Relaxed structures from a DFT study of interstitial O near the interface of amorphous ZrO2 on amorphous Al2O3

They can include metastable forms and reference structures, such as a clean host or a free molecule. Learned potentials proposed many of the starting structures, and made any amorphous part.

A periodic cell (Al104O317Zr80, charge -2), relaxed in HSE06:
501
Lattice="11 11 0 -11 11 0 0 0 23.5601" pbc="T T T"
O 0.716 4.518 0.041
Al 3.292 18.14 0.086
O 0.732 15.495 0.153
Zr 0.037 17.539 0.168
O -1.38 3.104 0.349
Zr -0.017 6.478 0.254
Zr 1.128 9.477 0.269
O -4.065 7.226 0.44
O 2.295 11.145 0.446
Zr -6.382 13.248 0.45
Zr 1.084 20.456 0.376
O 3.881 5.333 0.478
O 7.075 7.195 0.499
Zr 4.678 13.221 0.48
O -1.383 14.063 0.515
O -8.701 11.12 0.558
O 3.762 16.434 0.556
Zr -2.897 12.796 0.792
Zr 8.17 12.824 0.945
Zr -6.607 10.004 1.041
Zr 4.428 9.989 1.043
O -1.238 8.032 1.097
Zr 8.021 8.845 1.061
Zr -3.112 8.854 1.063
O -0.941 19.221 1.063
O 1.627 18.561 1.248
O -2.515 10.929 1.345
O -6.665 7.797 1.439
O 8.478 10.871 1.421
O 1.287 7.684 1.455
O 4.308 7.686 1.457
O 0.832 1.873 1.627
O -3.613 5.012 1.581
O 0.902 12.969 1.633
O -3.562 15.945 1.601
O 6.224 9.656 1.747
O -4.792 9.818 1.778
Zr -5.606 5.778 1.891
O -0.909 5.578 2.022
Zr 5.366 5.705 1.961
O 4.165 12.003 1.973
O -6.691 12.067 2.004
O 4.967 14.633 2.018
O -6.016 14.642 2.064
O -0.758 16.812 2.108
Zr -0.303 3.596 2.213
O 0.533 10.022 2.191
Zr 0.025 14.814 2.184
O 0.691 20.816 2.346
O 6.664 12.433 2.509
O -4.074 12.66 2.544
O 3.121 9.774 2.607
O -1.903 2.421 2.698
O -7.742 9.87 2.706
Zr 2.022 11.595 2.733
Zr -8.995 11.582 2.76
Zr -0.356 8.291 2.928
O 1.494 4.166 2.994
O 8.455 8.886 3.125
O -2.537 9.065 3.109
O 1.604 15.302 3.134
Zr -0.313 19.014 3.064
Zr 2.969 7.845 3.246
O -4.294 6.804 3.315
Zr 7.374 10.742 3.325
Zr 3.026 18.912 3.256
Zr -2.642 5.412 3.405
O 3.871 6.038 3.363
Zr -3.634 10.826 3.366
Zr -2.693 16.32 3.404
O 3.979 17.128 3.388
O -4.36 17.633 3.412
Zr -5.852 13.34 3.638
Zr 5.126 13.351 3.635
O -1.506 14.577 3.574
O 1.319 18.04 3.837
O 1.191 7.08 3.893
O -7.77 12.602 4.117
O 3.266 12.56 4.127
O 6.996 14.962 4.133
O -1.284 4.134 4.242
O -4.022 14.947 4.248
O -1.528 7.079 4.311
O -2.01 11.697 4.255
Zr 2.578 4.752 4.432
O -1.583 17.911 4.378
O 6.146 9.64 4.543
O -4.89 9.67 4.494
O 8.834 11.533 4.48
O -10.067 11.679 4.478
O 0.949 11.766 4.453
Zr 2.696 16.018 4.642
O -6.589 14.874 4.744
O 4.428 14.931 4.697
O 0.032 9.102 4.823
Zr -2.486 2.588 4.877
Zr 7.476 7.927 4.924
Zr -3.496 8.007 4.85
O -0.012 19.926 4.925
Zr -2.65 13.498 5.039
O -7.494 8.387 5.141
O 3.504 8.395 5.079
O -4.543 12.495 5.126
O 6.342 12.672 5.254
O 1.701 3.329 5.634
Zr -0.63 10.841 5.561
Zr 10.393 10.756 5.569
O -3.448 6.054 5.657
Zr 0.199 7.19 5.734
O 1.849 14.418 5.683
O -2.402 9.534 5.766
O -3.457 16.998 5.782
O 8.685 9.289 5.854
Zr 5.929 15.688 5.925
O 1.774 5.855 6.036
Zr -8.696 12.384 5.988
Zr 2.301 12.405 5.957
Zr -5.132 15.736 6.03
Zr -0.155 18.153 6.126
Zr -6.194 9.465 6.162
Zr 4.776 9.46 6.183
O 1.565 16.957 6.151
O -0.926 1.931 6.259
O -6.84 11.441 6.308
O 4.106 11.412 6.334
O -0.966 12.933 6.296
O -0.794 16.145 6.303
O 4.127 16.862 6.445
O -3.192 3.607 6.614
O -0.69 5.613 6.638
O 4.343 5.975 6.596
O -4.533 8.328 6.609
O 6.472 8.348 6.687
O -3.254 14.448 6.72
O -9.71 10.858 6.809
O 1.278 10.862 6.771
Zr 0.75 4.181 7.21
O -6.073 14.253 7.225
O 4.889 14.288 7.177
Zr 0.752 15.128 7.226
O 1.097 8.061 7.348
Zr 5.771 12.453 7.354
Zr -2.529 5.373 7.541
Zr -5.218 12.381 7.472
O 1.094 19.112 7.452
Zr 7.803 9.728 7.612
O -1.048 10.45 7.621
O 9.933 10.487 7.633
O -3.206 11.771 7.63
O 7.797 11.821 7.61
Zr -2.463 16.205 7.589
Zr 2.893 17.897 7.624
Zr 2.956 6.875 7.653
Zr -3.135 9.525 7.67
O -1.519 18.189 7.763
O 1.639 2.377 7.921
O -4.586 5.338 7.92
O 5.809 10.401 7.929
O 1.589 13.32 7.926
O -2.172 7.592 7.978
O -7.237 8.734 7.959
O 3.751 8.757 7.957
O -5.163 10.329 7.968
O -4.5 16.242 8.033
Zr -1.419 1.639 8.217
Zr -1.467 12.571 8.266
O -0.94 3.735 8.383
Zr 0.758 9.836 8.43
O -0.971 14.721 8.449
O 1.669 5.439 8.498
O 1.574 16.454 8.532
Zr 0.755 20.868 8.489
O -7.01 11.983 8.902
O 4.022 12.042 8.99
Zr -5.863 15.215 9.049
Zr 5.113 15.258 8.973
O 6.194 13.459 9.169
O -4.83 13.389 9.258
O 4.095 17.079 9.426
O 0.057 0.778 9.507
O 4.141 6.064 9.475
O 8.359 9.224 9.473
Zr -6.671 10.03 9.534
Zr 4.324 10.074 9.544
O 0.016 11.736 9.538
O -2.373 5.569 9.574
O -2.394 16.551 9.625
O -2.544 9.544 9.674
O 3.253 3.644 9.8
O -8.792 10.402 9.839
O 2.199 10.421 9.791
Zr -8.708 12.783 9.77
Zr 2.243 12.778 9.795
O 3.248 14.644 9.763
Zr -1.511 18.411 9.944
Zr -1.604 7.518 9.969
O 0.076 8.693 10.023
O -2.008 2.193 10.1
O -2.054 13.166 10.129
O 0.059 19.713 10.064
O -5.199 8.508 10.171
O 5.769 8.533 10.179
O 2.314 7.405 10.305
O 2.29 18.399 10.339
Zr 2.191 5.342 10.472
Zr 2.176 16.327 10.468
Zr -1.37 4.086 10.598
Zr -1.377 15.037 10.635
O 0.842 3.787 10.652
O -5.221 10.964 10.744
O 5.842 10.974 10.719
O 0.857 14.731 10.667
Zr 5.55 12.927 11.016
O 5.621 15.08 11.022
O -0.394 6.103 11.109
Zr -6.512 7.279 11.085
Zr 4.484 7.305 11.104
O -5.364 15.048 11.083
O -0.35 17.065 11.119
Zr 7.296 9.631 11.191
Zr -5.367 12.904 11.152
Zr -3.745 9.678 11.251
Zr -0.774 0.884 11.435
O -7.31 9.106 11.467
O 3.658 9.141 11.456
Zr -0.825 11.835 11.459
O -7.28 12.64 11.476
O 3.665 12.634 11.487
O -2.621 7.881 11.63
Zr 1.556 8.948 11.555
O -2.537 18.87 11.611
Zr 1.582 19.948 11.577
O 1.311 1.475 11.739
O 1.265 12.429 11.772
O 8.272 11.325 11.895
O -2.804 11.396 11.986
O -2.735 4.479 12.133
O -0.803 2.746 12.249
Al -4.457 4.84 12.249
O 3.261 5.923 12.21
O -4.844 6.571 12.221
O 6.184 6.579 12.206
O -2.73 15.47 12.17
O 3.261 16.906 12.206
O -0.062 10.095 12.302
O -0.825 13.722 12.256
Al -4.448 15.851 12.286
O -0.021 21.136 12.282
Al 0.894 3.207 12.361
Al 0.876 14.173 12.383
Al -0.227 6.295 12.867
Al -8.26 12.244 12.917
Al 2.711 12.22 12.934
O 6.452 13.089 12.85
Al -0.209 17.281 12.886
O 1.144 7.468 13.018
O -4.536 13.137 12.98
O 1.147 18.459 13.039
Al -3.436 18.365 13.12
O 0.676 4.801 13.233
Al -3.479 7.366 13.15
O -4.048 9.121 13.223
O 6.962 9.114 13.155
O 0.662 15.773 13.248
O -8.878 10.486 13.395
O 2.097 10.469 13.419
Al -2.886 12.367 13.547
Al 8.11 12.351 13.459
O 2.212 2.916 13.55
O 2.194 13.889 13.568
O -1.897 6.338 13.696
O -1.881 17.339 13.704
Al 2.751 6.598 13.81
O -6.761 11.664 13.85
O 9.815 11.758 13.838
Al 2.76 17.585 13.809
O 4.216 11.656 13.851
O -1.177 11.753 13.872
O -4.376 4.631 14.015
Al -10.683 10.691 14.043
Al -2.589 4.571 14.105
O 3.56 8.197 14.14
Al 0.309 10.669 14.069
Al -2.578 15.573 14.135
O -4.363 15.658 14.051
O -7.446 8.193 14.153
Al 5.621 12.549 14.344
O -2.363 2.834 14.416
Al -7.428 10.023 14.431
Al 3.572 10.021 14.44
Al -5.384 12.547 14.435
O -2.336 13.844 14.471
O 4.387 5.888 14.671
O 7.024 11.483 14.666
O 4.388 16.877 14.669
Al 1.506 4.083 14.843
Al 6.858 9.716 14.821
O -3.973 11.491 14.752
O -4.235 7.312 14.927
O 6.787 7.335 14.9
Al -4.152 9.724 14.876
Al 1.52 15.066 14.861
O 0.842 1.204 15.067
Al -0.799 2.126 15.068
O 0.848 12.178 15.108
Al -0.774 13.115 15.11
Al -6.095 7.542 15.196
Al 4.92 7.557 15.181
O 1.944 5.829 15.258
Al -5.583 15.648 15.304
Al 5.42 15.629 15.287
O 1.959 16.809 15.257
O 5.192 9.508 15.424
O -0.202 9.636 15.416
O -0.185 20.653 15.389
O -0.188 3.833 15.493
O -5.828 9.508 15.453
O 5.239 13.83 15.521
O -0.164 14.816 15.525
O -5.783 13.86 15.558
O 8.23 9.192 15.807
O -2.786 9.178 15.853
O -2.586 5.212 15.959
O -7.971 10.776 15.951
O 3.04 10.752 15.977
O -2.565 16.216 15.974
Al -2.809 7.303 16.091
Al -2.785 18.316 16.065
O 2.364 3.183 16.169
Al -8.831 12.325 16.215
Al 2.184 12.307 16.24
O 2.391 14.16 16.182
O -1.036 7.082 16.399
O -1.015 18.088 16.379
Al 9.323 10.428 16.527
O -1.388 12.211 16.506
O 9.617 12.229 16.483
Al -0.788 5.178 16.613
Al -1.683 10.414 16.559
Al -0.767 16.181 16.619
Al 0.038 8.455 16.708
Al 0.055 19.466 16.677
O 4.355 7.401 16.847
O -6.679 7.372 16.858
Al 2.204 6.235 16.997
O 5.843 15.879 17.047
Al 2.238 17.232 16.996
O -5.145 15.907 17.058
Al -6.66 10.301 17.154
Al 4.344 10.29 17.183
Al -5.517 13.428 17.316
Al 5.488 13.415 17.294
O 1.618 18.912 17.332
O 1.608 7.91 17.364
O 5.257 11.747 17.41
O -5.744 11.758 17.373
Al -3.374 4.647 17.494
O 7.232 13.841 17.524
O -3.771 13.852 17.541
Al -3.364 15.661 17.509
O 0.671 5.51 17.564
O 0.694 16.503 17.554
O -3.652 7.156 17.679
Al -2.516 12.65 17.75
Al 8.499 12.656 17.746
O -3.618 18.165 17.663
O -0.652 9.703 17.839
O -2.997 10.97 17.819
O 8.014 10.978 17.79
O -0.653 20.708 17.806
O -8.554 12.528 17.922
Al 2.516 3.368 17.957
Al -5.391 7.628 18.005
Al 5.645 7.639 17.985
O 2.442 12.515 17.95
Al 2.527 14.36 17.974
O -1.458 4.347 18.09
O 3.16 5.184 18.055
O -1.441 15.354 18.109
O 3.17 16.163 18.065
O -5.458 9.359 18.189
O 5.562 9.362 18.208
O 2.976 10.043 18.424
O -8.022 10.057 18.384
O -6.629 14.174 18.547
Al 4.866 4.991 18.605
O 4.384 14.149 18.552
Al 4.88 15.966 18.622
Al 2.107 8.642 18.908
Al -4.105 10.209 18.913
Al 6.919 10.235 18.905
Al 2.125 19.649 18.868
O 1.145 3.546 19.128
O 1.142 14.534 19.138
Al 0.117 5.048 19.243
O -3.409 5.105 19.234
Al 0.124 16.044 19.233
O -1.885 2.036 19.321
O -5.715 6.573 19.347
O 5.314 6.585 19.327
O -1.879 13.032 19.315
O -3.393 16.118 19.252
Al -8.336 11.491 19.428
Al -2.957 17.954 19.429
Al -0.331 21.363 19.428
Al -3.006 6.931 19.457
Al -0.331 10.363 19.46
Al 2.669 11.492 19.457
O -1.23 17.798 19.643
O -1.273 6.832 19.685
O -3.352 8.818 19.706
O 7.718 8.847 19.672
O -10.157 11.611 19.727
Al -2.225 3.815 19.753
O 0.843 11.61 19.779
Al -2.208 14.815 19.768
O 0.66 19.963 19.825
O 0.648 8.956 19.878
O 3.019 7.908 20.203
O 1.127 17.208 20.187
O 3.021 18.912 20.164
O 1.091 6.215 20.251
O -4.346 11.409 20.262
O 6.698 11.418 20.276
Al 0.979 2.287 20.36
O -8.266 13 20.427
Al 0.982 13.3 20.392
O -5.706 15.429 20.411
O 5.307 15.417 20.418
O 2.739 12.997 20.464
O -1.604 10.758 20.583
O 9.435 10.775 20.588
Al -7.066 14.227 20.587
Al 3.967 14.207 20.608
Al 0.017 18.525 20.605
O -0.778 4.22 20.7
Al -0.029 7.53 20.673
Al -2.777 12.257 20.693
Al 8.257 12.277 20.746
O -0.771 15.195 20.75
O -7.297 10.629 20.755
O 3.744 10.639 20.772
O -3.229 14.005 20.994
O 7.795 14.025 21.022
Al 2.695 17.299 21.018
Al 5.777 6.054 21.099
Al 2.665 6.309 21.056
O -3.708 17.971 21.126
Al -5.309 6.045 21.163
O -3.772 6.934 21.154
O 2.949 4.537 21.367
Al -3.812 8.661 21.405
Al 7.268 8.698 21.375
Al -7.072 8.871 21.379
Al 3.983 8.894 21.354
Al -5.773 11.28 21.443
O 2.973 15.519 21.361
Al 5.282 11.282 21.46
O 5.678 9.362 21.638
O -5.977 13.224 21.586
O 5.056 13.213 21.624
O -5.382 9.367 21.675
Al -4.653 14.436 21.825
O -6.694 6.944 21.921
O 4.403 6.937 21.882
Al 6.386 14.419 21.893
O 0.459 2.387 22.053
O 0.463 13.402 22.107
Al -1.579 10.603 22.348
Al 9.475 10.639 22.348
O 0.045 19.029 22.305
O 0.065 8.035 22.381
Al -0.642 3.866 22.493
O -2.598 12.022 22.466
O 8.451 12.026 22.517
O -4.556 16.054 22.503
O -4.637 5.042 22.563
O -2.7 9.273 22.615
O 8.379 9.273 22.608
Al -0.655 14.834 22.572
O 1.95 17.341 22.672
O 2.046 6.415 22.78
O -1.627 5.542 22.89
O -7.912 8.917 23.034
O -0.018 10.872 23.026
O -1.588 16.473 22.959
Al 2.482 4.539 23.143
O 3.193 8.883 23.051
Al 2.513 15.556 23.135
O 0.027 21.928 23.069
O 5.112 11.316 23.244
O -5.95 11.361 23.224
O 2.756 2.763 23.446
O 2.816 13.794 23.44
Al 1.247 1.528 23.472
Al -3.288 5.704 23.509
Al 3.567 7.063 23.506
Al 1.345 12.599 23.478
O -4.46 13.715 23.495
O 6.591 13.693 23.548
Al -3.261 16.659 23.528
